{"formula": "*N2O → *N2 + *O on CH2CHCHCH2*-precovered Ru(0001), 2.0 CH2CHCHCH2* nm⁻²", "case": "supercell area of 1.02 nm²", "xc": "harmonic transition-state theory on r2SCAN+rVV10//rev-vdW-DF2", "remark": "the same calculation in rev-vdW-DF2 missed its lab check on clean surfaces' barriers", "log10 of the rate constant of the forward reaction in s⁻¹ at 200 °C": 11.2, "log10 of the rate constant of the forward reaction in s⁻¹ at 300 °C": 11.6, "log10 of the rate constant of the forward reaction in s⁻¹ at 400 °C": 11.8, "log10(k_rev/s⁻¹) at 300 °C, per site at unit coverages": -13.3, "log10 of the reactive sticking coefficient at 300 °C, neglecting site blocking by the layer": 0.0}
{"formula": "orthorhombic YF3", "sg": "Pnma", "case": "Br on F's site, on the 4c site with 3 Y + 8 F neighbours at a mean 2.63 Å", "xc": "HSE06 hybrid DFT", "remark": "a charge may not be stable", "0–0 transition energy for electron capture starting from charge state +1 [eV]": 7.61, "Franck–Condon relaxation energy on electron trapping by the +1 charge state [eV]": 1.41, "mean phonon energy Eph for capture of an electron by the +1 charge state [meV]": 47, "Huang–Rhys factor S (lower bound, electron capture, q = +1)": 30.1, "classical CC-diagram barrier to nonradiative electron trapping by a defect of charge +1 [eV]": 6.80, "vertical emission energy for radiative electron capture by the +1 state [eV]": 6.20}
{"formula": "slab of hexagonal wurtzite Ga0.67Sc0.33N(0001) in contact on both sides with the Ti-terminated surface of short-circuited TiB2(0001) electrodes", "case": "8 cation planes thick, ordered alloy with zigzag chains of the rarer cation, AlB2-type TiB2 strained to fit the film, single domain, at the interface that the polarization points toward", "xc": "r2SCAN+rVV10", "remark": "not checked against measurements; the electrode is strained by up to 5.3%; an interface reacted; the film reconstructed here", "distance between the film's outermost cation plane and the first electrode plane [Å]": 2.51, "first-layer buckling of the electrode [Å]": 0.03, "net Bader charge on the half of the electrode adjacent to the interface [e/nm²]": 10.76, "mean QTAIM charge of the outermost N atoms in the film [e]": -1.65, "signed distance from the film's outermost cation plane to its outermost nitrogen atom (outward positive) [Å]": 1.26}
{"formula": "α-cristobalite SiO2(101) with a single-silanol density of 4.9 nm⁻²", "case": "reaction O-SiH3* + iPrOH → O-SiH2(OiPr)* + H2 (co-reactant's ligand exchange; following O-H* + SiH3(NiPr2) → O-SiH3* + HNiPr2; the grafted Si is bonded to one O of the surface), cell area 1.63 nm²", "xc": "transition-state theory on HSE06-D3(BJ)//r2SCAN+rVV10 with a CCSD(T) cluster correction", "remark": "r2SCAN+rVV10 missed its lab check on barriers; a higher saddle may lie on the way", "lg(r/s⁻¹) per vacant site for reaction from the gas phase at 100 °C and 1 Torr": -10.2, "lg(r/s⁻¹) per vacant site for reaction from the gas phase at 200 °C and 1 Torr": -8.2, "lg(r/s⁻¹) per vacant site for reaction from the gas phase at 300 °C and 1 Torr": -6.9, "lg(r/s⁻¹) per vacant site for reaction from the gas phase at 400 °C and 1 Torr": -6.0, "log10 of the rate constant (s⁻¹) for reaction from the adsorbed state at 100 °C": -9.0, "log10 of the rate constant (s⁻¹) for reaction from the adsorbed state at 200 °C": -4.8}
{"formula": "underdense amorphous InGaZnO4 of density 5.24 g/cm³", "case": "O atom (of a hydroxyl; neighbours Ga at 1.86 Å (which has 4 O), Zn at 1.92 Å (4 O); H at 0.982 Å; 0.98 Å from the defect) at interstitial H (charge +1; as a hydroxyl; nearest metals Ga at 2.4 Å, Zn at 2.4 Å, In at 3.1 Å, Ga at 3.3 Å and Ga at 3.3 Å), spectral broadening 1 eV, measured ZnO peak used as the energy calibration standard", "xc": "r2SCAN with a full core hole", "remark": "not checked against measurements; a learned potential made the glass", "X-ray absorption cross-section σ at O K-edge peak 1 of 2 [Mb]": 1.78, "O K-edge XAS peak cross-section (peak 2 of 2) [Mb]": 0.38}
{"formula": "wurtzite zinc oxide", "case": "copper–vacancy complex (Cu_Zn–Vac_O), charge 0, spin 1/2, about Cs symmetry, nucleus: Zn with 4 O at 1.96 to 2.00 Å, 3.19 Å from the atom with the most spin", "xc": "HSE06 hybrid DFT", "remark": "this charge is never the stable one; the isotropic part lacks core polarization", "⁶⁷Zn principal hyperfine coupling constant (smallest in magnitude) [MHz]": -0.78, "⁶⁷Zn HFC tensor eigenvalue of intermediate magnitude [MHz]": -1.31, "zinc-67 hyperfine interaction along the principal axis of strongest coupling [MHz]": -2.17}
{"formula": "gaseous Mn(SiH3)(CO)4", "case": "name: tetracarbonyl(silyl)manganese", "xc": "r2SCAN-D4//ωB97X-D3(BJ)", "remark": "not checked against measurements", "first vertical ionization energy [eV]": 8.87, "adiabatic ionization energy (rearranged cation) [eV]": 7.96, "adiabatic electron affinity (AEA) [eV]": 2.86, "anion vertical detachment energy [eV]": 3.15}
{"formula": "CuI + Si2Cl6 → Cu(SiCl3) + SiCl3I (silylation, gas phase)", "xc": "transition-state theory with Eckart tunneling on PBE0-D3(BJ)//ωB97X-D3(BJ)", "remark": "not checked against measurements", "decadic logarithm of the reaction rate constant in cm³ per molecule per second at 100 °C in the high-pressure limit": -15.8, "decadic logarithm of the reaction rate constant in cm³ per molecule per second at 200 °C in the high-pressure limit": -15.6, "decadic logarithm of the reaction rate constant in cm³ per molecule per second at 300 °C in the high-pressure limit": -15.4, "decadic logarithm of the reaction rate constant in cm³ per molecule per second at 400 °C in the high-pressure limit": -15.2}
{"formula": "c-boron nitride", "case": "oxygen–hydrogen complex (O_N–H_i), charge +1, spin 1/2, about C3v symmetry, nucleus: H with 1 O at 1.14 Å and 1 B at 1.22 Å, part of the defect and with the most spin", "xc": "PBEsol on HSE06 geometries", "remark": "this charge is never the stable one", "isotropic ¹H HFCC a_iso [MHz]": 393, "¹H dipolar hyperfine coupling T (A∥ = a_iso + 2T) [MHz]": 47.6, "spin density integrated over the atom's Voronoi cell [electrons]": 0.264}
{"formula": "bilayer of HfSSe (S-Hf-Se from the bottom) in AbC BcA stacking", "case": "stacking order: bottom → top, anions: uppercase", "xc": "rev-vdW-DF2", "remark": "not checked against measurements", "Δφ (electrostatic potential in vacuum, above minus below) [mV]": -64.1, "interlayer shear mode (SM) frequency for rigid layers [cm⁻¹]": 9.4, "interlayer breathing frequency ωLB in the rigid-layer model [cm⁻¹]": 28.1}
{"formula": "HfCl4 + Si2Cl6 → Hf(SiCl3)Cl3 + SiCl4 (silylation, gas phase)", "xc": "transition-state theory with Eckart tunneling on r2SCAN-D4//ωB97X-D3(BJ)", "remark": "not checked against measurements", "decadic logarithm of the reaction rate constant in cm³ per molecule per second at 100 °C in the high-pressure limit": -42.5, "decadic logarithm of the reaction rate constant in cm³ per molecule per second at 200 °C in the high-pressure limit": -36.7, "decadic logarithm of the reaction rate constant in cm³ per molecule per second at 300 °C in the high-pressure limit": -33.0, "decadic logarithm of the reaction rate constant in cm³ per molecule per second at 400 °C in the high-pressure limit": -30.2}
{"formula": "bare, unpassivated (001) surface of the monoclinic polymorph of HfO2", "case": "C atom (bonded to H, 2 C and Ru, and to Hf of the surface; one of 2 alike) of intact adsorbed Ru(EtCp)2, coverage = 0.95/nm2", "xc": "PBEsol ΔSCF on r2SCAN+rVV10 geometries", "remark": "its lab check passed, but had no case like this; the surface is metastable, as it has a lower form; partly dissociated, with a bond stretched by over 18%; a bond of the surface opens", "C 1s core ionization energy (relative to the vacuum level of the surface with no adsorbate, calibrated using one experimental peak) [eV]": 290.06}
{"formula": "Ga on Si's site near the interface of amorphous SiO2 on amorphous InGaZnO4", "case": "5.7 Å into the amorphous SiO2 from interface 1, at a site bonded to 4 O", "xc": "HSE06 hybrid DFT", "remark": "one site in one model", "net spin moment, q = +1 [μ_B]": 0.00, "shortest bond length of the Ga atom, to O, charge state +1 [Å]": 1.704, "IAO charge on the gallium atom (q = +1) [e]": 1.31}
{"formula": "gaseous RuO2(OH)", "case": "name: hydroxodioxoruthenium", "xc": "binary-encounter-Bethe (BEB) theory on G0W0 levels//ωB97X-D3(BJ)", "remark": "not checked against measurements", "⟨σ_ion v⟩ for Maxwellian electrons at kT_e = 2 eV [m³/s]": 1.5e-16, "⟨σ_ion v⟩ for Maxwellian electrons at kT_e = 3 eV [m³/s]": 1.4e-15, "⟨σ_ion v⟩ for Maxwellian electrons at kT_e = 5 eV [m³/s]": 1e-14, "⟨σ_ion v⟩ for Maxwellian electrons at kT_e = 10 eV [m³/s]": 5.9e-14}
{"formula": "2H-aluminum nitride", "case": "gallium–vacancy complex (Ga_Al–Vac_Al), total magnetization (μB): 2 for q = -1, 1 for q = -2", "xc": "r2SCAN meta-GGA", "remark": "such values missed their lab check", "0 K emission peak width (FWHM) for capture of a CBM electron by the -1 charge state [eV]": 0.43, "full width at half maximum of the emission band at 0 K for hole capture at charge -2 [eV]": 0.41}
{"formula": "amorphous HfO2 on single-layer WS2", "case": "Hf atom (bonded to 6 O at 2.02 to 2.46 Å; 2.1 Å from the defect's centre; 2.0 Å into the amorphous HfO2 from the interface) at an O dangling bond (backed by one Hf) (charge -1; 2.0 Å into the amorphous HfO2 from the interface) in a stack", "xc": "r2SCAN ΔSCF on HSE06+D3(BJ) geometries", "remark": "atoms' shifts narrowly missed their lab check; one small model of the interface; the frozen core made Hf's shifts 21% too large in test molecules", "EB − ⟨EB⟩ for Hf 4f (average taken inside the amorphous HfO2 without the defect) [eV]": -0.40}
{"formula": "zinc-blende indium phosphide", "case": "indium-on-phosphorus antisite defect, total magnetization (μB): 0 for q = +4, 1 for q = +3", "xc": "r2SCAN meta-GGA", "remark": "one charge is never the lowest (negative U); one vibration describes it poorly; one charge would lose its carrier to a band; such values missed their lab check", "effective phonon frequency ħΩ for charge state +4 in the +4/+3 configuration coordinate diagram [meV]": 10, "Huang–Rhys factor S for relaxation in charge state +3 from the geometry of charge state +4": 99, "effective phonon frequency ħΩ for charge state +3 in the +4/+3 configuration coordinate diagram [meV]": 5}
{"formula": "the aqueous cleavage of the Ge-O bond of GeH(SiH3)2-OH (a cluster model of SiGe) by HCl", "case": "3 further explicit waters, etchant at 1 mol/L, its parts already together, associative path", "xc": "ωB97M-V/SMD//B3LYP-D4", "remark": "this method missed its lab check", "relative electronic energy of the pre-reactive complex (separated reactants set to zero) [kJ/mol]": -43.1, "Eel(TS1) − Eel(separated reactants) for Ge–Cl bond formation with 2 H transfers [kJ/mol]": -34.2, "electronic energy of the adduct intermediate relative to the separated reactants [kJ/mol]": -64.5, "ΔE_elec of the product complex vs. separated reactants [kJ/mol]": -67.4}
{"formula": "4H-silicon carbide", "case": "native silicon interstitial, 4H polytype, charge +1, spin 1/2, about C1 symmetry, nucleus: C with 5 Si at 1.86 to 2.04 Å, 2.0 Å from the atom with the most spin", "xc": "DD-PBE0 on HSE06 geometries", "remark": "this charge is never the stable one; probably depends on the cell's size; sensitive to the k-mesh", "spin density integrated over the atom's Voronoi cell [electrons]": 0.026}
{"formula": "bare GaN(10-10)", "case": "band of the Ga-N stretch of N bonded to three Ga and Hf (one mode per cell) at the reacting site after the step Hf(NMe2)4 → Hf(NMe2)3* + NMe2*, 1.0 nm² cell", "xc": "DFT (PBEsol)", "remark": "the product may have lower forms", "average interatomic distance in the bonds that stretch [Å]": 1.988}
{"formula": "a regular O atom (as a self-trapping site) near the interface of amorphous Al2O3 on amorphous InGaZn4O7", "case": "2.5 Å into the amorphous InGaZn4O7 from interface 2, at a site bonded to 3 In", "xc": "r2SCAN meta-GGA", "remark": "one site in one model; shallow levels aren't counted", "charge state stable throughout the band gap of amorphous InGaZn4O7 [e]": 0.00}
{"formula": "HfZrO4", "sg": "Pc", "case": "C on O's site next to Ti on Hf's site, polar orthorhombic phase, Hf and Zr in alternate (001) planes, charge -1, spin 1/2, on the O site with 2 Hf and 1 Zr at a mean 2.11 Å, about C1 symmetry, nucleus: O with 2 Hf at 2.04 to 2.15 Å and 1 Zr at 2.15 Å, 2.72 Å from the atom with the most spin", "xc": "r2SCAN on HSE06 geometries", "remark": "this charge is never the stable one", "¹⁷O quadrupole coupling constant [MHz]": 1.49, "spin density integrated over the atom's Voronoi cell [electrons]": 0.043}
{"formula": "p(2×2)-reconstructed Si(100) (initially bare, buckled dimers) after an uptake of 13.5 F atoms nm⁻²", "case": "one impact of a neutral 25 eV Ne atom, normal impact, in-plane distance from the aim point 0.72 Å for F (height 1.0 Å) and 1.81 Å for Si (depth 0.2 Å), sample at 0 K, depths referenced to the topmost host atom, negative outward", "xc": "r2SCAN molecular dynamics", "remark": "one trajectory, not a mean", "depth z of the projectile 0.8 fs into the simulation [Å]": -3.70, "depth z of the projectile 5 fs into the simulation [Å]": -3.05, "depth z of the projectile 9.3 fs into the simulation [Å]": -2.40, "depth z of the projectile 13.2 fs into the simulation [Å]": -1.90, "depth z of the projectile 14.4 fs into the simulation [Å]": -1.78, "depth z of the projectile 20.9 fs into the simulation [Å]": -1.36}
{"formula": "CHCHCHCHC(ads) → CHCHC(ads) + C2H2(ads) on ZrSi2(021) (Si termination, axis order c < a < b)", "xc": "harmonic transition-state theory on r2SCAN+rVV10//rev-vdW-DF2", "remark": "the same calculation in rev-vdW-DF2 missed its lab check on barriers", "log10 of the rate constant of the forward reaction in s⁻¹ at 200 °C": 4.9, "log10 of the rate constant of the forward reaction in s⁻¹ at 300 °C": 6.1, "log10 of the rate constant of the forward reaction in s⁻¹ at 400 °C": 7.0, "log10(k_rev/s⁻¹) at 300 °C, per site at unit coverages": 1.1}